{"formula": "Bi₃ScSe₆", "sg": "P2₁/m", "case": "temperature: 300, bands: hse06, doping: 19", "xc": "Boltzmann transport at a constant relaxation time (r2SCAN's bands fitted to HSE06's, with spin-orbit coupling)", "p-type Seebeck coefficient S (10¹⁹ cm⁻³, 300 K, CRTA) [uV/K]": 287, "hole conductivity effective mass at 300 K and a carrier concentration of 10¹⁹ cm⁻³ [mₑ]": 0.90, "hole Fermi-surface complexity factor (carrier density 10¹⁹ cm⁻³, T = 300 K)": 1.0, "power factor S²σ at optimal hole doping at 300 K for a relaxation time of 10 fs [μW/(cm K²)]": 3.8, "(S²σ)_max for hole doping along the highest-PF axis (CRTA, τ = 10 fs, T = 300 K) [μW/(cm K²)]": 5.7, "p-type PF_best/PF_worst at 300 K and the optimal doping for the best axis": 2.4}